DFT results

compound	symmetry	system	observed	method	result
LiNbO3-type MgTiO3	R3c, no. 161	-	MgTiO3 (rhombohedral, R-3): density 3.84 g/cm³	PBEsol	density 3.93 g/cm³
NaBaCuO3	Cmcm	-	-	r2SCAN+rVV10	density 5.29 g/cm³; cohesive energy Ec 4.37 eV/atom
hexagonal LiZnSb	P6_3mc, no. 186	-	density 5.222 g/cm³ (GaGeLi type)	r2SCAN	density 5.31 g/cm³; energy above the convex hull of competing phases -45 meV atom⁻¹; cohesive energy Ec 2.32 eV/atom
cubic Li-Ca compound LiCa	Pm-3m, no. 221	-	-	PBEsol	density 1.28 g/cm³; DOS at the Fermi level 0.93 per eV per atom
TaW2Te6	Cm	-	-	rev-vdW-DF2	density 9.45 g/cm³; energy above the convex hull of competing phases 35 meV atom⁻¹; DOS at the Fermi level 0.48 per eV per atom
CuZn	P213	-	CuZn (zhanghengite, Pm-3m): density 8.32 g/cm³ (calculated from X-ray cell)	PBEsol	density 8.47 g/cm³; DOS at the Fermi level 0.30 per eV per atom
hexagonal Sc-Zr-Bi compound Sc2Zr3Bi3	P6_3/mcm, no. 193	-	-	PBE	density 8.60 g/cm³; energy above the convex hull of competing phases 77 meV atom⁻¹; cohesive energy Ec 4.69 eV/atom; DOS at the Fermi level 1.13 per eV per atom
hexagonal strontium gold silicide (SrAuSi)	P-6m2, no. 187	-	-	r2SCAN	density 7.06 g/cm³; energy above the convex hull of competing phases 20 meV atom⁻¹; cohesive energy Ec 4.00 eV/atom; DOS at the Fermi level 0.50 per eV per atom
orthorhombic indium gallium sulfide (InGaS2)	Pmn2_1, no. 31	-	-	r2SCAN+rVV10	density 4.70 g/cm³; energy above the convex hull of competing phases 47 meV atom⁻¹; cohesive energy Ec 3.65 eV/atom
orthorhombic Na2BaUOS4	Immm, no. 71	-	-	r2SCAN	density 4.36 g/cm³; cohesive energy Ec 4.66 eV/atom
SrAl2SiO6	Cmcm	-	-	r2SCAN	density 3.78 g/cm³; energy above the convex hull of competing phases 104 meV atom⁻¹; cohesive energy Ec 6.26 eV/atom
tetragonal Zr-Ag-Al compound Zr2Ag2Al	I4/mmm, no. 139	-	-	r2SCAN	density 7.37 g/cm³; energy above the convex hull of competing phases 163 meV atom⁻¹; cohesive energy Ec 4.25 eV/atom; DOS at the Fermi level 0.30 per eV per atom
cubic Nb-Re compound Nb3Re	Fm-3m, no. 225	-	-	PBEsol	density 11.67 g/cm³; DOS at the Fermi level 0.62 per eV per atom
PrPt	Cmcm	-	-	r2SCAN+rVV10	density 11.48 g/cm³; energy above the convex hull of competing phases 5 meV atom⁻¹; DOS at the Fermi level 0.64 per eV per atom
rhombohedral tin selenide (SnSe)	R-3m, no. 166	-	SnSe (orthorhombic distorted rock salt, Pnma): density 6.18 g/cm³ (300 K)	vdW-DF-cx	density 5.83 g/cm³; energy above the convex hull of competing phases 84 meV atom⁻¹; DOS at the Fermi level 0.03 per eV per atom
orthorhombic Hg2BOF3	Pnma, no. 62	-	-	r2SCAN+rVV10	density 7.47 g/cm³; energy above the convex hull of competing phases 7 meV atom⁻¹; cohesive energy Ec 3.91 eV/atom
CsBrF	I4/mmm	-	-	r2SCAN	density 4.16 g/cm³; energy above the convex hull of competing phases -18 meV atom⁻¹; cohesive energy Ec 2.93 eV/atom
Li2SeCl6	P-31m	-	-	r2SCAN+rVV10	density 2.59 g/cm³; energy above the convex hull of competing phases 18 meV atom⁻¹; cohesive energy Ec 2.75 eV/atom
tetragonal vanadium antimonide (VSb)	I4_1md, no. 109	treated as non-magnetic	-	r2SCAN	density 7.64 g/cm³; cohesive energy Ec 3.58 eV/atom; DOS at the Fermi level 0.34 per eV per atom
orthorhombic NaH2S(SeH)	Pmc2_1, no. 26	-	-	rev-vdW-DF2	density 2.10 g/cm³; energy above the convex hull of competing phases 26 meV atom⁻¹
valentinite (Sb2O3)	-	-	density 5.7 g/cm³ (orthorhombic, approximate); Sb2O3 (phase not stated): cohesive energy 4.0547 eV per atom (0 K)	r2SCAN+rVV10	density 5.94 g/cm³; energy above the convex hull of competing phases -35 meV atom⁻¹; cohesive energy Ec 4.28 eV/atom
orthorhombic potassium lanthanum titanium oxide (KLaTi2O6)	Amm2, no. 38	-	-	r2SCAN	density 5.14 g/cm³; cohesive energy Ec 6.47 eV/atom
orthorhombic lithium scandium carbide (LiSc3C4)	Immm, no. 71	-	-	r2SCAN	density 3.38 g/cm³; energy above the convex hull of competing phases 13 meV atom⁻¹; cohesive energy Ec 5.99 eV/atom; DOS at the Fermi level 0.44 per eV per atom
WGaGe2	P42/mnm	-	-	r2SCAN	density 8.73 g/cm³; cohesive energy Ec 4.51 eV/atom; DOS at the Fermi level 0.111 per eV per atom